Simulation summary

1. HfTi7Si8 (No. 8): PET-OMat-S (machine-learned potential) (remark: without LO-TO splitting) top zone-centre optical mode 456 cm⁻¹
2. Ge3Si7 (No. 44), biaxially strained by -1.5% in the (001) plane: GFN1-xTB (tight binding) (remark: doubtful: the gap is so narrow that the bands may be inverted) hole eff. mass (directional harmonic avg.) 0.227 m_0
3. MoReS4 (No. 187): PBE+D3(BJ) length of lattice vector a 3.136 angstrom, unit-cell parameter c 11.93 angstrom, D_calc 6.704 g/cc, average nearest-neighbor distance ⟨d_NN⟩ 2.398 angstrom, min. Mo–1NN distance 2.399 angstrom, longest Mo bond length in the first coordination shell 2.399 angstrom
4. face-centered cubic palladium: LDA (VWN) (remark: doubtful: the average over energy may be far from the value at the Fermi level itself, and can even change the other way) density of electronic states g(E) within roughly 0.4 eV on either side of the Fermi level 1.685 states/eV per atom
5. elemental tin (No. 139): GFN1-xTB (tight binding) polycrystalline shear modulus in the Voigt-Reuss-Hill approximation 11.75 GPa, Young's modulus (Voigt–Reuss–Hill average) 32.81 GPa, elastic tensor component C11 62.12 GPa, elastic tensor component C12 43.05 GPa, elastic tensor component C13 45.88 GPa, elastic tensor component C33 88.39 GPa [experiment: Sn (I41/amd): shear modulus = 17.2 GPa; Sn (body-centred tetragonal, I41/amd): Young's modulus = 55 GPa]
6. SrBaZr2O6 (P4/mmm), +1.5% uniaxial strain along [100]: PBEsol theoretical lowest direct bandgap 3.415 eV
7. zirconium titanate (No. 65), under uniaxial strain of +3% in the [001] direction: PBEsol volume 12 Å³ per atom
8. Nb3AsP2 (No. 8), 25% unlike-species pairs, Cm ordering: r²SCAN volume 16 Å³ per atom